With HSE06, we obtain for interstitial H near the SiO2/4H-SiC interfaces on both polar faces (model 3) (1.7 Å into the 4H-SiC from interface 1, the Si face, (0001), of 4H-SiC against SiO2, bonded to 1 C at charge +1, bonded to 3 Si at charge -1) (remark: one site in one model; a metastable level; this method missed its lab check; includes rebonding) a vertical level above valence band of 4H-SiC (charge -1 to 0) of 0.38 eV, a relaxation energy after the vertical transition (charge -1 to 0) of 1.07 eV and a mass-weighted displacement ΔQ between the charge states (0/-1) of 5.9 amu^½ Å.